DFT results

We ran r2SCAN on a Ga atom (bonded to 4 O; 3.00 Å from the defect) at an O vacancy with one H 3.2 Å away (charge -1; as H on metal; the missing O was bonded to 3 Ga; the metals nearest to the vacant site are Ga at 1.6 Å, In at 1.8 Å, Ga at 2.1 Å, Ga at 3.1 Å and Ga at 3.4 Å) in amorphous In-Ga-O with In:Ga = 1:5 (remark: not checked against measurements; a learned potential made the glass; metals trap two of the electrons, and in HSE06 such forms are almost never as stable as charge +1; without the cell's charged background, about 0.2 eV higher per unit of positive charge; with the core hole its sign may differ) and found that its initial-state Ga 1s binding-energy shift (relative to its element's mean in the defect-free film) is -0.34 eV and its initial-state Ga 1s binding-energy shift (relative to the same atom without the defect) is -0.47 eV.